DFT results

compound  space group  system  theory  remark  result
gallium arsenide (GaAs)  F4̄3m, no. 216  Bi_As at the As core of the vacancy-type Frank partial dislocation, Burgers vector 1/3⟨111⟩, line along ⟨110⟩, fault plane (111), lowest core structure found, one defect per 16.0 Å of line  HSE06 on r²SCAN geometries  the same calculation in r2SCAN missed its lab check in Si; the clean core has a lower form, which was corrected for  Eb to the dislocation (q = 0, Eb > 0 attractive) 0.80 eV
germanium (Ge)  Fd3̄m, no. 227  Ag_Ge at the perfect screw dislocation, Burgers vector 1/2⟨110⟩, line along ⟨110⟩, core structure: glide set, reconstructed with a double period, one defect per 16.1 Å of line  HSE06 on r²SCAN geometries  the same calculation in r2SCAN missed its lab check in Si; an electronic state is unsure  Eb to the dislocation (q = -1, Eb > 0 attractive) 1.54 eV; Eb to the dislocation (q = 0, Eb > 0 attractive) 1.58 eV
SiC  F-43m  As on Si's site at the C core of the 90° Shockley partial, Burgers vector 1/6⟨112⟩, line along ⟨110⟩, glide plane (111), core structure: glide set, with the double-period reconstruction, one defect per 12.3 Å of line  r²SCAN  this method missed its lab check in Si  dislocation binding energy for a Fermi level 0.52 eV above the valence band maximum, positive if attractive 0.26 eV; dislocation binding energy for a Fermi level 1.72 eV above the valence band maximum, positive if attractive 0.26 eV
aluminum nitride (AlN)  P6₃mc, no. 186  interstitial H at the threading mixed (a+c) dislocation, Burgers vector 1/3⟨11-23⟩, line along [0001], glide plane (1-100), lowest core structure found, one defect per 10.0 Å of line  HSE06 on r²SCAN geometries  the same calculation in r2SCAN missed its lab check in Si; may not be converged with the cell's size  Eb to the dislocation (q = +1, Eb > 0 attractive) 2.25 eV; Eb to the dislocation (q = -1, Eb > 0 attractive) 2.12 eV